First-principles data

methylated amorphous SiO2 with 2.8 Si-CH3/nm² and 1.4 OH/nm² (model of SiOCH), tricarbonyl(trimethylenemethane)ruthenium adsorbed on a full inhibitor layer of acetic acid (bound by AcOH + OH* → C2H3O2* + H2O; 0.7 per nm²), lateral cell area 1.45 nm², under 10 Pa of gas | transition-state theory on r²SCAN+rVV10 (remark: not checked against measurements; one patch of a glass that a learned potential made; the slab may have a lower form; with estimated vibrations) | log10 of the equilibrium fractional coverage by the intact molecule, ignoring reactions (250 °C) -9.4
amorphous HfO2 with 6.7 OH/nm², HfCl4 adsorbed on a full inhibitor layer of iodoethane (bound by EtI → C2H5* + I*; 1.7 per nm²), less one molecule per cell,, lateral cell area 1.19 nm², under 10 Pa of gas | transition-state theory on r²SCAN+rVV10 (remark: not checked against measurements; one patch of a glass that a learned potential made; with estimated vibrations) | log10 of the equilibrium fractional coverage by the intact molecule, ignoring reactions (250 °C) 0.0
bare W(110) surface, tetrakis(dimethylamido)hafnium adsorbed on a full inhibitor layer of butyl(dimethylamino)dimethylsilane (bound by SiMe2(nBu)(NMe2) → SiC8H20N* + ½ H2; 2.0 per nm²), lateral cell area 1.48 nm², under 10 Pa of gas | transition-state theory on rev-vdW-DF2//r²SCAN+rVV10 (remark: not checked against measurements; with estimated vibrations) | log10 of the equilibrium fractional coverage by the intact molecule, ignoring reactions (250 °C) -8.3
NH2/NH-terminated amorphous Si3N4 (4.3 NH2/nm², 4.3 NH/nm²), Ge2H6 adsorbed, lateral cell area 1.16 nm², under 10 Pa of gas | transition-state theory on optB88-vdW//r²SCAN+rVV10 (remark: not checked against measurements; one patch of a glass that a learned potential made; the slab has a lower form) | log10 of the equilibrium fractional coverage by the intact molecule, ignoring reactions (250 °C) -7.5
bare Ru(0001) surface, AlCl3 adsorbed on a full inhibitor layer of (dimethylamino)trimethylsilane (bound by SiMe3(NMe2) → SiC5H14N* + ½ H2; 1.9 per nm²), lateral cell area 1.57 nm², under 10 Pa of gas | transition-state theory on r²SCAN+rVV10 (remark: not checked against measurements; the inhibitors move aside, over an unknown barrier; with estimated vibrations) | log10 of the equilibrium fractional coverage by the intact molecule, ignoring reactions (250 °C) -0.1